Calculations on one Kr atom in normal-density SiO₂ continuous random network generated by bond switching (at the minimum-energy site of one simulation cell, centre 3.6 Å from the closest atom of the guest-free glass, closest contact Kr···O = 3.61 Å) with rev-vdW-DF2 on r2SCAN+rVV10 geometries (remark: not checked against measurements; the glass is a bond-switching model) yield an E_sol (vs. free gas, < 0 if bound) of -0.30 eV.
With rev-vdW-DF2, we obtain for HfF4 adsorbed on bare Cu(111) (coverage 1.14 per nm², intact) a d_min(Hf_ads-Cu_surf) of 3.02 angstrom.
Calculations on TaHCl₄ adspecies on the Al termination of Al₃Ta(110) with RPBE//rev-vdW-DF2 (remark: the same calculation in rev-vdW-DF2 missed its lab check) yield an E_f [reference phases: Ta(s), HCl(g), H₂(g)] of -4.11 eV.
Calculations on Al_La in hexagonal La₂O₃ (P3̄m1, #164) (N↑ − N↓ equivalent to 1 μB at q = +1 and 0 μB at q = 0) with r²SCAN (remark: such values missed their lab check) yield an effective phonon frequency ħΩ for charge state +1 in the +1/0 configuration coordinate diagram of 17 meV, a Franck–Condon relaxation energy in charge state 0 after a vertical transition from charge state +1 of 0.90 eV, a Huang–Rhys factor in charge state 0, starting from the geometry of charge state +1 of 30, an effective phonon frequency ħΩ for charge state 0 in the +1/0 configuration coordinate diagram of 23 meV and a full width at half maximum of the emission band at 0 K for electron capture at charge +1 of 0.45 eV.